r²SCAN+rVV10 run on rhombohedral Rh₃Li₂NaS₆ (R-3, rhombohedral) (remark: doubtful: it includes the strain energy of another functional's geometry) finished: enthalpy of mixing ΔH_mix from the P-3m1 end members LiRhS₂ and NaRhS₂ = 14.97 meV atom⁻¹
PBEsol run on trigonal Al₅GaAs₅Sb (P3m1, trigonal), P_Sb center, substitution level 1/4 finished: substitution energy = -1.10 eV
PET-MAD-S 1.6 (machine-learned potential) run on Rb2NaLiCu2As2 (Pm) finished: G_VRH = 11.53 GPa, VRH-averaged elastic modulus E = 29.65 GPa, maximum phonon frequency at Γ (simulation cell) = 292.9 1/cm, isotropic Poisson ratio (VRH) = 0.286, longitudinal sound speed in the polycrystalline material = 3.205 km s⁻¹, speed of sound (shear waves, polycrystal) = 1.754 km s⁻¹
r2SCAN run on rhombohedral Co₇Nb₄Ti₂ (R3m, rhombohedral), Ta_Ti center (15-fold site), substitution level 1/8 finished: substitution energy = 0.16 eV